orthorhombic Al2Co3Ti(010) surface (space group Cmmm, no. 65) (12.2 Å film) was studied in DFT-r2SCAN, where its calculated bandgap equals 0.0 eV.

Within DFT (LDA), Re_V in A15 GeV3 (1 in 24) is found to have an electronic density of states near the Fermi level (within about 0.4 eV) of 1.228 states/eV per atom.

Within DFT-HSE06, a (100) film of CrP (about 9 Å thick, with Mo for the outermost Cr) is found to have an electronic density of states near the Fermi level (within about 0.2 eV) of 0.413 states/eV per atom.

V_Cu (q = 0) in monoclinic Cd2CuGaS4 (space group Cm, no. 8) (32-atom cell, from the pure elements) was studied in DFT (LDA) (remark: doubtful: it includes the strain energy of another functional's geometry), where its formation energy E_f equals 1.2 eV.

The (100) surface of Zr8Au (space group I4/mmm) (9.6 Å film) was studied in DFT-PBEsol, where its electronic density of states near the Fermi level (within about 0.2 eV) equals 1.298 states/eV per atom.

Within DFT-r2SCAN, monoclinic C4Hf5Mo2N4Ti (space group C2, no. 5) (remark: doubtful: the cells may differ in a second way, such as a distortion that only some of them made, so their differences needn't come from the stated change) is found to have an electronic density of states near the Fermi level (within about 0.4 eV) of 0.291 states/eV per atom.

A nanosheet of hexagonal In2SSe (space group P63mc, no. 186) (2 layers) was studied in DFT (LDA), where its hole eff. mass (directional harmonic avg.) equals 3.391 m₀.

Within vdW-DF2, L21 Pd2SnTb is found to have an electronic density of states near the Fermi level (within about 0.2 eV) of 1.267 states/eV per atom, an average vF of 2.141 10⁵ m/s, a spin polarization ratio near the Fermi energy of -58.45 % and a largest single-site spin moment (m_max) of 5.681 μ_B.

tetragonal Hf2Ru (space group I4/mmm, no. 139) was studied in PBEsol+DMFT, where its largest long-lived d-shell local moment in the paramagnetic state equals 0.057 μ_B, its maximum equal-time d-shell moment equals 1.458 μ_B and its m*/m_band equals 1.040.

Ta_Nb (site 1 of 3) in tetragonal C2N4Nb3Zr3 (space group P4mm, no. 99) (1 in 12) was studied in DFT-r2SCAN, where its a-axis length equals 3.196 Å, its cell length c equals 13.62 Å, its mean dopant-site bond length (CN = 6) equals 2.209 Å and its volumetric strain based on volume per atom equals -0.059 %.

rhombohedral BInP2(11-20) surface (space group R3m, no. 160) (5.4 Å film) was studied in DFT-PBEsol, where its electronic density of states near the Fermi level (within about 0.2 eV) equals 0.303 states/eV per atom.

Within DFT-HSE06, tetragonal Hf2InZn(110) surface (space group P4/mmm, no. 123) (6.4 Å film) (remark: doubtful: it includes the strain energy of another functional's geometry) is found to have a surface energy per unit area of 1.6 J/m².